First-principles data

A metal with a share of the trapped electrons at an O vacancy holding one H (charge -1; with two electrons trapped on metals) in amorphous indium gallium zinc oxide with an atomic ratio of In:Ga:Zn = 4:1:1 was studied in LAK ΔSCF on r2SCAN geometries (remark: not checked against measurements; a learned potential made the glass; most sites may ionize in a larger cell; some sites aren't minima in HSE06; some sites include a lasting rearrangement of the glass; most sites are probably less stable than at charge +1), where its scatter (1σ) of the core-level In 3d binding-energy shift (over 13 sites where that is In) equals 0.24 eV.

The metal atom (of those within 4 Å) whose 1s level changes most at interstitial H (charge +1) in amorphous indium gallium zinc oxide with an atomic ratio of In:Ga:Zn = 2:1:2 was studied in LAK ΔSCF on r2SCAN geometries (remark: not checked against measurements; a learned potential made the glass; some sites include a lasting rearrangement of the glass), where its scatter (1σ) of the core-level In 3d binding-energy shift (over 6 sites where that is In) equals 0.19 eV.

Within LAK ΔSCF on r2SCAN geometries, the nearest metal to an H on metal at an O vacancy holding one H (charge -1; with two electrons trapped on metals) in amorphous indium gallium zinc oxide with an atomic ratio of In:Ga:Zn = 3:2:1 (remark: not checked against measurements; a learned potential made the glass; most sites may ionize in a larger cell; some sites include a lasting rearrangement of the glass; most sites are probably less stable than at charge +1) is found to have a scatter (1σ) of the core-level In 3d binding-energy shift (over 4 sites where that is In) of 0.38 eV.

Within r2SCAN ΔSCF, the nearest metal to an H on metal at an O vacancy holding one H (charge +1) in amorphous InGaZnO4 generated with a cooling rate of 3 K/ps (remark: not checked against measurements; a learned potential made the glass; some sites include a lasting rearrangement of the glass) is found to have a scatter (1σ) of the core-level In 3d binding-energy shift (over 5 sites where that is In) of 0.41 eV and a scatter (1σ) of the core-level Zn 2p binding-energy shift (over 7 sites where that is Zn) of 0.31 eV.

Within HSE06 ΔSCF on r2SCAN geometries, the nearest metal to an H on metal at interstitial H (charge -1) in amorphous In-Zn-O with In:Zn = 1:1 (remark: not checked against measurements; a learned potential made the glass; some sites include a lasting rearrangement of the glass; most sites probably have a lower form) is found to have a scatter (1σ) of the core-level In 3d binding-energy shift (over 6 sites where that is In) of 0.38 eV.